RbK3Sb2O5 in Cm was studied in r2SCAN, where its computed spin-orbit-corrected direct band-gap energy equals 3.52 eV.
ekanite (Ca₂ThSi₈O₂₀) was studied in r2SCAN, where its computed spin-orbit-corrected direct band-gap energy equals 5.61 eV.
Within r2SCAN, In1 O6 Sc1 Tl2 in R3, No. 146 is found to have a computed spin-orbit-corrected direct band-gap energy of 1.26 eV.
Cs2 Pd3 Te4 in Fmmm, No. 69 was studied in r2SCAN+rVV10, where its computed spin-orbit-corrected direct band-gap energy equals 0.86 eV.
Ca1 Cs2 Te2 in Ibam, No. 72 was studied in r2SCAN+rVV10, where its computed spin-orbit-corrected direct band-gap energy equals 2.86 eV.
Pt1 Rb2 S1 Se1 in Imm2, No. 44 was studied in r2SCAN+rVV10, where its computed spin-orbit-corrected direct band-gap energy equals 1.94 eV.
Within r2SCAN+rVV10, Cl6 Cs1 H1 Pt1 in P1, No. 1 is found to have a computed spin-orbit-corrected direct band-gap energy of 1.84 eV.
TlFeC3O4N in P213 was studied in r2SCAN, where its computed spin-orbit-corrected direct band-gap energy equals 2.73 eV.
Within r2SCAN+rVV10, Ca2 I2 Te1 in R3̄m, No. 166 is found to have a computed spin-orbit-corrected direct band-gap energy of 3.55 eV.
SrPtGeO5 in C2/c was studied in r2SCAN, where its computed spin-orbit-corrected direct band-gap energy equals 0.68 eV.
Within r2SCAN, C3 N6 Sr1 Th1 in R3, No. 146 is found to have a computed spin-orbit-corrected direct band-gap energy of 4.06 eV.
Bi2 Cs2 S6 Sn1 in C2/m, No. 12 was studied in r2SCAN+rVV10, where its computed spin-orbit-corrected direct band-gap energy equals 1.40 eV.
Li1 Rb2 Te4 V1 in Fddd, No. 70 was studied in r2SCAN+rVV10, where its computed spin-orbit-corrected direct band-gap energy equals 0.75 eV.
Cs3 F7 Hf1 in Cm, No. 8 was studied in r2SCAN, where its computed spin-orbit-corrected direct band-gap energy equals 6.38 eV.
Within r2SCAN+rVV10, Tl2CaMgBr6 in R-3 is found to have a computed spin-orbit-corrected direct band-gap energy of 3.86 eV.
Cl6 K1 Pb1 Sc1 in P3̄1c, No. 163 was studied in r2SCAN+rVV10, where its computed spin-orbit-corrected direct band-gap energy equals 3.88 eV.